Calculated properties

Formula	Symmetry	Case	Method	Second-best-axis μn at 600 K computed with AMSET [cm² V⁻¹ s⁻¹]	Fraction of electron scattering due to polar phonons in the pure crystal at 600 K [%]	Electron POP scattering rate at 600 K (undoped crystal) [per ps]	AMSET carrier mobility at an n-type doping level of 10¹⁹ cm⁻³ and T = 600 K [cm² V⁻¹ s⁻¹]	Electrical conductivity σ calculated with AMSET for 10¹⁹ cm⁻³ electron doping at 600 K [S/cm]	(S²σ)_max along the best-performing axis (n-type, T = 600 K, AMSET) [μW/(cm K²)]
RhLaTeO6	P-31c	temperature: 600, carriers: electrons, doping: 19	r²SCAN	1	88	655.0	0.0	1	2.5
chalcostibite CuSbS2	Pnma	temperature: 600, carriers: electrons, doping: 19	r²SCAN	18	82	131.0	15	24	53.5
Sc2SeS2	Immm	temperature: 600, carriers: electrons, doping: 19	r²SCAN	10	97	188.8	12	20	20.4
Cu2SrO2	I41/amd	temperature: 600, carriers: electrons, doping: 19	r2SCAN+U	2	98	433.4	4	6	5.7
spinel sodium tungstate	-	temperature: 600, carriers: electrons, doping: 19	r2SCAN+U	0.0	77	145.4	0.0	0.00	1.0